Formula & System & Method & Remark & Mean energy of the second-lowest Zr d level in the conduction band (above the valence band edge) [eV] & Bottom of the second-lowest Zr d level in the conduction band (above the valence band edge) [eV] & Top of the second-lowest Zr d level in the conduction band (above the valence band edge) [eV] & Filling of the second-lowest Zr d level in the conduction band [%] & Share on Zr of the second-lowest Zr d level in the conduction band [%] \\
\hline
rutile GeO2 (P42/mnm) with Zr on 4.17% of the Ge sites (1.5×10²¹ cm⁻³) & periodic array of neutral dopants, at the undoped r2SCAN lattice, no spin-orbit coupling & LAK on r2SCAN geometries & not checked against measurements & 5.51 & 5.10 & 5.76 & 0.0 & 63 \\